DFT results

r2SCAN predicts that a (101̄4) slab of MgZrSb₂ (No. 166) (slab: large) has an adsorption energy of H by r2SCAN of 0.46 eV, an adsorption energy of CO by r2SCAN of -0.96 eV and an adsorption energy of H less that of CO by r2SCAN of 1.42 eV.